[HSE06] Mo8O21 in C2: largest atomic moment = 0.43 μB, magnetisation = 0.00 T
[HSE06] Cs26Al2P6Te7 in P-3: calculated band gap = 1.26 eV
[r²SCAN+rVV10] WSbO5 in P2_1/c: volume = 12.4 Å³/atom
[r²SCAN+rVV10] CoGaTaS5 in P3m1 (remark: the magnetic order is undecided): magnetic moment = 0.05 μB/atom
[HSE06] Li2B3O4N in Cmc2_1: calculated least direct gap = 7.59 eV
[an optimally tuned hybrid (PBE-based, with a spin-orbit correction)] TcAs4 in Cc: calculated excess of the least direct gap over the band gap, by the optimally tuned hybrid = 0.44 eV
[r²SCAN+rVV10] Ti2MnNiGeSi in Pmn2_1: largest atomic moment = 2.91 μB, magnetisation = 0.00 T, size of the spin polarisation at Fermi level = 0.00 %, lead of parallel spins over the best other order = -41 meV per magnetic atom
[r2SCAN] V2FeIr in Pmmm: volume = 13.2 Å³/atom
[r2SCAN] Ba2Ru2ZnSb4 in P-421m: formation energy = -0.55 eV/atom
[PBEsol] V3CoNi2Si3 in Amm2: shear modulus = 120 GPa, Young's modulus = 303 GPa
[rev-vdW-DF2] PtSbS in P2_13: magnetic moment = 0.00 μB/atom
[r2SCAN] BePN2 in C2/m: shear modulus = 120 GPa, Young's modulus = 297 GPa
[r2SCAN] La2MnCd2P4 in P63/mmc: gain of a spin spiral over the lowest collinear order = 8.9 meV per magnetic atom, twist of the spin spiral = 565 ° per nm, period of the spin spiral = 6 Å, angle from collinear of the spiral's nearest spins that turn = 60 °
[r2SCAN] CoNi2 in P-3m1: bulk modulus = 220 GPa
[DD-r²SCANH with spin-orbit coupling] LuScAl2O6 in Pmc2_1: excess of the least direct gap over the band gap by DD-r2SCANH = 0.20 eV
[r²SCAN+DMFT at 600 K] CrTa2O7 in I-4m2, double counting: following, bands: r2scan, kelvin: 600: magnetic ions' share of the states at the poorer edge of the gap by DMFT, taken as 0 if there is no gap or a wide band sets it = 0.00 %